First-principles data

Task: estimate the r2SCAN+SOC result for Cu₃SeS in R3, no. 146.
Answer: volume per atom 16 Å³ per atom

Task: estimate the HSE06+D3(BJ) result for MgCd₂Cl₆ in C2/m, no. 12.
Answer: electron effective mass 0.40 m0